First-principles data

r²SCAN+D3(BJ)-ATM gives cesium tetrafluoroaurate(III) [Immm, No. 71] an energy of formation of -1.98 eV/atom.